First-principles data

crystal & space group & case & theory & result & experimental value \\
\hline
NaICl$_2$ & C2/c & biaxially strained by +1% in the (001) plane & HSE06 & calculated minimum vertical band gap 2.767 eV; energy relative to the unstrained structure 0.212 meV atom⁻¹; mean biaxial stress (tension positive) 0.116 GPa & - \\
Mg$_2$CdZnSe$_4$ & P$\bar{4}$m2 & - & HSE06 & calculated minimum vertical band gap 2.628 eV; hole effective mass (harmonic mean over directions) 0.413 m₀ & - \\
Al$_3$Sb$_2$As & Cm & - & DD-r²SCANH & calculated minimum vertical band gap 1.437 eV & - \\
AgPbP & R3m & - & LDA & calculated minimum vertical band gap 0.480 eV & - \\
MgAgCl$_3$ & R$\bar{3}$ & biaxially strained by +4.5% in the (0001) plane & LDA (VWN) & calculated minimum vertical band gap 2.876 eV & - \\
MgZn$_3$Se$_2$Te$_2$ & Cm & - & LDA & calculated minimum vertical band gap 1.010 eV & - \\
Bi$_2$O$_2$S & Pnnm & uniaxial ε_[001] = +1%, ε$_⊥$ = 0 & HSE06 & calculated minimum vertical band gap 2.058 eV & - \\
Al$_5$C$_3$N & P6$_3$mc & under uniaxial strain of -1% in the [11$\bar{2}$0] direction & HISS & calculated minimum vertical band gap 2.879 eV & - \\
BiSb$_3$S$_4$Te$_2$ & Cm & under uniaxial strain of +2% in the [010] direction & HSE06+D3(BJ) & calculated minimum vertical band gap 0.924 eV & - \\
AgCuGa2Se4 & I-42m & on the lattice of AgCuAl2Se4 & evGW0@r²SCAN & calculated minimum vertical band gap 0.630 eV & - \\
BaSc2Te4 & Cccm & on the lattice of BaIn2Te4 & PBEsol & calculated minimum vertical band gap 1.435 eV & - \\
NaIO3 & R3m & - & AM05 & calculated minimum vertical band gap 2.369 eV & - \\
Ca$_5$B$_3$O$_9$F & Cm & under uniaxial strain of -1.5% in the [010] direction & LDA & calculated minimum vertical band gap 4.133 eV & - \\
1T-SnSe$_2$ & - & uniaxial ε_[1$\bar{1}$00] = +2.25%, ε$_⊥$ = 0 & HSE06+D3(BJ) & calculated minimum vertical band gap 1.695 eV & unstrained SnSe2 (CdI2 type, P-3m1): smallest direct gap = 1.62 eV (single crystal, 300 K, forbidden direct transitions, optical absorption edge) \\
KMgAgTe$_2$ & I$\bar{4}$m2 & - & r²SCAN0 & calculated minimum vertical band gap 3.248 eV & - \\
MgHgS$_2$ & P3m1 & - & DD-r²SCANH & calculated minimum vertical band gap 2.000 eV & - \\